{"formula": "Ti4TaRu3Al2", "sg": "P4mm", "case": "neutral Ti vacancy (site 4 of 4), 40-atom cell, from the pure elements", "xc": "BEEF-vdW", "remark": "doubtful: it includes the strain energy of another functional's geometry", "formation energy [eV]": 1.3}
{"formula": "tetragonal intermetallic AuCu₄Zn₄", "sg": "I4/mmm", "xc": "optB88-vdW", "density of states within about 0.4 eV of the Fermi level [states/eV per atom]": 0.269}
{"formula": "tetragonal intermetallic NbVCrCo", "sg": "I4/mmm", "xc": "r2SCAN", "remark": "doubtful", "formation energy [eV/atom]": 0.0}
{"formula": "ScInO", "sg": "R-3m", "case": "(11-20) surface, 10.3 Å film", "xc": "r2SCAN", "mean distance to the nearest neighbour [Å]": 2.357, "distance between the film's outermost nuclei [Å]": 8.671, "shortest distance between two atoms [Å]": 1.996}
{"formula": "TiVMo2N4", "sg": "P-6m2", "case": "S substituting for N (next to 3 Mo and 3 V), 1 in 16", "xc": "HSE06", "remark": "doubtful: it includes the strain energy of another functional's geometry", "substitution energy [eV]": 1.6}
{"formula": "Cd5STe4", "sg": "I-4m2", "case": "(100) surface, 6.8 Å film", "xc": "HSE12s", "electron affinity [eV]": 3.8}
{"formula": "orthorhombic intermetallic Ta₂MoCo₅", "sg": "Pmmm", "xc": "r2SCAN", "volume [Å³/atom]": 13}
{"formula": "monoclinic intermetallic Au₃In₄", "sg": "C2/m", "xc": "r2SCAN+D3(BJ)", "density of states within about 0.4 eV of the Fermi level [states/eV per atom]": 0.353}
{"formula": "tetragonal intermetallic MoPtNi₂", "sg": "I4/mmm", "case": "(100) slab, d_slab = 9.3 Å", "xc": "PBEsol", "density of states within about 0.2 eV of the Fermi level [states/eV per atom]": 0.971}
{"formula": "cubic tungsten", "sg": "Pm3̄n", "case": "substitutional titanium impurity (14-fold site), 6.25% Ti substitution", "xc": "HSE06", "density of states within about 0.4 eV of the Fermi level [states/eV per atom]": 0.428}
{"formula": "Cs2NaLaBr5Cl", "sg": "I4mm", "xc": "PBEsol", "highest zone-centre vibration of the computed cell [cm⁻¹]": 247.8}
{"formula": "YInGaN3", "case": "(100) film, about 11 Å thick (on the ordered crystal's own axes), with P for the outermost N", "xc": "AM05", "ionization potential [eV]": 5.4}
{"formula": "orthorhombic Ti₃C₂N", "sg": "Immm", "xc": "LDA", "remark": "doubtful: it includes the strain energy of another functional's geometry", "formation energy [eV/atom]": -1.4}
{"formula": "monoclinic strontium osmium oxide (SrOsO₃)", "sg": "C2/m", "case": "(001) slab, d_slab = 12.3 Å", "xc": "LDA", "remark": "doubtful: it includes the strain energy of another functional's geometry", "surface energy [J/m2]": 1.2}
{"formula": "orthorhombic InAl₄P₄As", "sg": "Imm2", "case": "(100) slab, d_slab = 7.9 Å", "xc": "HSEsol+SOC", "electron affinity [eV]": 4.1}
{"formula": "TiIrCoAl", "sg": "F-43m", "case": "Fe substituting for Ir, 1 in 8", "xc": "r2SCAN+rVV10", "remark": "doubtful: the average over energy may be far from the value at the Fermi level itself, and can even change the other way", "spin polarisation near the Fermi level [%]": 86.12}
{"formula": "tetragonal intermetallic Sc₉ZrAl₂", "sg": "P4/mmm", "case": "tin-on-aluminum substitution, 1 of 4 replaced", "xc": "r2SCAN+D3(BJ)-ATM+SOC", "density of states within about 0.4 eV of the Fermi level [states/eV per atom]": 1.262}
{"formula": "orthorhombic intermetallic IrCo₆Pt", "sg": "Pmmm", "case": "neutral cobalt monovacancy (site 3 of 3), supercell of 32 atoms", "xc": "PBEsol", "mean outward shift of the defect site's first shell of neighbours [Å]": -0.030, "largest shift of a host atom [Å]": 0.075}
{"formula": "CeCoGe3", "sg": "I4mm", "case": "(100) surface, 4.3 Å film", "xc": "HSE06", "remark": "doubtful: it includes the strain energy of another functional's geometry", "surface energy [J/m2]": 1.2}
{"formula": "tetragonal intermetallic Ti₄CuGa₅", "sg": "P4/m", "case": "(110) slab, d_slab = 13.1 Å", "xc": "LDA", "work function [eV]": 3.8}
{"formula": "tetragonal niobium vanadium oxide (NbVO₅)", "sg": "P4/nmm", "case": "(100) slab, d_slab = 13.5 Å", "xc": "PBEsol+U", "remark": "doubtful: it includes the strain energy of another functional's geometry", "surface energy [J/m2]": 0.7}
{"formula": "tetragonal scandium nickel aluminum silicide (Sc₂NiAl₄Si₂)", "sg": "I4/mmm", "xc": "PBEsol", "lowest optical phonon at the zone centre (negative if imaginary) [cm⁻¹]": 113.1}
{"formula": "monoclinic hafnium zirconium titanium selenide (HfZrTiSe₆)", "sg": "Cm", "xc": "r2SCAN+D3(BJ)", "energy of mixing from Zr2TiSe6 and Hf2TiSe6 in the C2/m structure [meV/atom]": 0.248}
{"formula": "monoclinic CuCrGeS₄", "sg": "C2/m", "case": "neutral germanium monovacancy, relative to the pure elements, supercell of 28 atoms", "xc": "r2SCAN", "formation energy [eV]": 3.6}
{"formula": "rhombohedral intermetallic Mo₆Cr₇", "sg": "R3̄m", "case": "(101̄1) slab, d_slab = 4.1 Å", "xc": "r2SCAN", "remark": "doubtful", "density of states within about 0.2 eV of the Fermi level [states/eV per atom]": 1.064, "spin polarisation near the Fermi level [%]": 24.77, "largest spin moment on one atom [μB]": 3.447}
{"formula": "YRh2Sn", "sg": "P63/mmc", "case": "(10-10) surface, 3.8 Å film", "xc": "AM05", "computed band gap [eV]": 0.0}
{"formula": "triclinic Cs₂H₂Hg₃OI₈", "sg": "P1", "xc": "HSE06", "computed widest gap near the Fermi level [eV]": 2.752, "computed gap between filled and empty levels [eV]": 2.752}
{"formula": "tetragonal intermetallic Ta₂Co₃Al₃", "sg": "P4̄m2", "xc": "r2SCAN", "density of states within about 0.4 eV of the Fermi level [states/eV per atom]": 0.647, "spin polarisation near the Fermi level [%]": -23.55, "largest spin moment on one atom [μB]": 1.577}
{"formula": "TaNi4P2", "sg": "P42/mnm", "case": "(001) surface, 7.0 Å film", "xc": "GAM", "density of states within about 0.2 eV of the Fermi level [states/eV per atom]": 0.752}
{"formula": "rhombohedral In₃GaSe₃S", "sg": "R3m", "case": "neutral selenium monovacancy (site 1 of 3), supercell of 32 atoms", "xc": "r2SCAN+D3(BJ)", "mean outward shift of the defect site's first shell of neighbours [Å]": -0.253, "largest shift of a host atom [Å]": 0.260}
{"formula": "orthorhombic intermetallic MoPd₂", "sg": "Cmcm", "case": "(100) slab, d_slab = 12.3 Å", "xc": "LDA", "remark": "doubtful: it includes the strain energy of another functional's geometry", "surface energy [J/m2]": 2.9}
{"formula": "Cd2HgZn2S5", "sg": "Cm", "case": "(010) surface, 6.0 Å film", "xc": "r2SCAN", "electron affinity [eV]": 4.0}